Computed values

- rhombohedral HfWCSi (space group R3m): PET-OMAD-S (machine-learned potential) lowest q = 0 optical phonon frequency ν_opt (minus sign if imaginary) 114.1 cm⁻¹
- Ru2NiGe2Si (space group P3m1): MACE-MPA-0 (machine-learned potential) lowest q = 0 optical phonon frequency ν_opt (minus sign if imaginary) 68.96 cm⁻¹
- orthorhombic Mn2InB2 (space group Cmmm): SevenNet-l3i5 (machine-learned potential) lowest q = 0 optical phonon frequency ν_opt (minus sign if imaginary) 85.28 cm⁻¹
- trigonal V6CN2 (space group P312): SevenNet-0 (machine-learned potential) lowest q = 0 optical phonon frequency ν_opt (minus sign if imaginary) 108.4 cm⁻¹
- tetragonal ordered HgS0.6Se0.4 (space group I-4m2): DFT (PBEsol) lowest q = 0 optical phonon frequency ν_opt (minus sign if imaginary) 17.01 cm⁻¹
- monoclinic ZrPtS4 (space group C2/m), +1.6% [001] uniaxial strain: rVV10 lowest q = 0 optical phonon frequency ν_opt (minus sign if imaginary) -109.7 cm⁻¹
- cubic TiZn2 (space group Fd-3m): DFT (LDA) lowest q = 0 optical phonon frequency ν_opt (minus sign if imaginary) 103.5 cm⁻¹
- tetragonal ordered Hf0.25Zr0.75O2 (space group P-42m): DFT (r2SCAN) lowest q = 0 optical phonon frequency ν_opt (minus sign if imaginary) 84.49 cm⁻¹, orientationally averaged electronic relative permittivity ε_r,∞ 4.989, static refractive index n(0) averaged over directions 2.233, linear birefringence (e-ray index minus o-ray index) -0.126
- zinc-blende cadmium telluride, [001] axis strained by +3.6%, remaining dimensions unchanged: AM05 lowest q = 0 optical phonon frequency ν_opt (minus sign if imaginary) 128.3 cm⁻¹
- monoclinic NaLiAl2O4 (space group C2/m), applied [001]–[010] shear of +1.2%: DFT (PBEsol) lowest q = 0 optical phonon frequency ν_opt (minus sign if imaginary) 177.5 cm⁻¹
- monoclinic InScO3 (space group Cm): SevenNet-l3i5+D3(BJ) (machine-learned potential) lowest q = 0 optical phonon frequency ν_opt (minus sign if imaginary) 54.58 cm⁻¹
- GeSi2 (space group Imm2), at 1 GPa: DFT (PBEsol) lowest q = 0 optical phonon frequency ν_opt (minus sign if imaginary) 95.68 cm⁻¹
- CdI2-type nickel dioxide, biaxial ε_∥ = +1.5%, (0001) plane: r2SCAN+rVV10 lowest q = 0 optical phonon frequency ν_opt (minus sign if imaginary) 524.6 cm⁻¹
- monoclinic chromium(II) fluoride (space group P2_1/c), +2.4% (100) biaxial strain, out-of-plane dimension fixed: PBE+D3(BJ) lowest q = 0 optical phonon frequency ν_opt (minus sign if imaginary) 67.63 cm⁻¹
- rhombohedral K4ZnPAs (space group R3m): DFT (PBE) lowest q = 0 optical phonon frequency ν_opt (minus sign if imaginary) 43.48 cm⁻¹
- rhombohedral V3CN2 (space group R32): MACE-MPA-0 (machine-learned potential) lowest q = 0 optical phonon frequency ν_opt (minus sign if imaginary) 200.4 cm⁻¹